DFT results

formula	case	method	remark	change in the average O 1s − Ga 2p binding energy difference relative to crystalline β-Ga2O3 [eV]	shift of the mean ΔBE (O 1s − Zn 2p) from its value in crystalline ZnO [eV]
a-GaZnO (Ga:Zn = 1:2)	pristine structure from quench run 4	LAK ΔSCF on r2SCAN geometries	such values missed their lab check; a learned potential made the glass	-0.04	-0.25